Computed values

rutile VO2 in P42/mnm | r²SCAN | average DOS within approximately ±0.2 eV of the Fermi level 0.438 states/eV per atom | spin polarisation near the Fermi level 100 % | maximum spin magnetic moment on a single atom 1.112 Bohr magnetons